First-principles data

ZnEt2 adsorbed on Ge(100)-(2×1), with one SH and one H on each dimer, and every SH on the same side of the row, molecular adsorbate, areal density 0.78 nm⁻²; r2SCAN+rVV10 (remark: at best metastable, as a reacted form is lower in r2SCAN+rVV10); shortest bond from adsorbate Zn to surface H 2.17 Å; largest change in Zn-C bond length on adsorption 0.015 Å